Simulation summary

| crystal | case | functional | remark | quadrupole coupling C_Q of ¹⁷O [MHz] | field-gradient asymmetry η |
|---|---|---|---|---|---|
| non-crystalline InGaZnO4 formed by cooling at 270 kelvin per picosecond | O atom (bonded to 1 Ga and 2 Zn; 1.72 Å from the defect) at interstitial H (charge -1; as a hydroxyl; nearest metals Ga at 2.6 Å, Zn at 2.6 Å, Ga at 2.7 Å, Zn at 2.7 Å and In at 3.0 Å) | r²SCAN | such values missed their lab check; a learned potential made the glass; it may ionize in a larger cell; metals trap two of the electrons, and in HSE06 such forms are almost never as stable as charge +1; includes a lasting rearrangement of the glass | 4.71 | 0.70 |